First-principles data

formula, symmetry, functional, result
NaNdFeWO6, P21, r2SCAN+U, mean Bader charge (Na) 0.89 e; mean Bader charge (Nd) 2.23 e; mean Bader charge (Fe) 1.51 e; mean Bader charge (W) 3.15 e; mean Bader charge (O) -1.30 e
Ba3Fe3N5, "P-1, no. 2", r2SCAN meta-GGA, log moment slope with log volume 0.71; hydrostatic bulk modulus 73.3 GPa